r²SCANh predicts that SrLa$_2$Re$_4$O$_{12}$ (space group Pm, no. 6) has a largest atomic moment of 1.23 μB, a magnetisation of 0.00 T and a lead of parallel spins over the best other order of -420 meV per magnetic atom.